DFT results

Calculations on orthorhombic B₂O₃ [Pbca] with r2SCAN meta-GGA yield a total magnetic moment per atom of 0.00 μB per atom.
Calculations on the (11-22) surface of YAlSi [P-6m2] with r2SCAN meta-GGA yield a surface energy of 1.12 J/m2.
Calculations on tetragonal Sc₅N₄F [I4/m] with r2SCAN meta-GGA yield a lowest of the three principal plasma energies of 4.45 eV, a ratio of the second-largest to the largest principal plasma energy of 0.96, a planar-surface αs of 48 %, a visible light transmittance of a film 200 nm thick of 4 %, a quasi-static Q_LSPR (−ε1/ε2) at 555 nm of 0.00 and a R at 555 nm of 14 %.
With r2SCAN+rVV10, we obtain for scheelite-type ZrGeO₄ a formation energy from the elements of -2.88 eV per atom.